Computed values

## β-silicon nitride (P6_3/m), point defect P_{N}, 6h lattice site, first shell of 3 Si atoms, mean neighbour separation 1.74 Å
DD-RSH-CAM results
FWHM at room temperature of the luminescence from electron capture by a centre of charge +1: 0.71 eV

## alpha-aluminum trifluoride (R-3c), point defect Zr_{Al}
hybrid DFT (HSE06) results
remark: this method missed its lab check on levels
emission linewidth at room temperature for hole capture by the 0 charge state: 0.83 eV

## corundum-type gallia, point defect Au_{Ga}
DD-RSH-CAM results
FWHM at room temperature of the luminescence from electron capture by a centre of charge +1: 0.85 eV

## greenockite (cadmium(II) sulfide), point defect Cr_{Cd}
hybrid DFT (HSE06) results
remark: this method missed its lab check on levels
FWHM at room temperature of the luminescence from electron capture by a centre of charge +1: 0.40 eV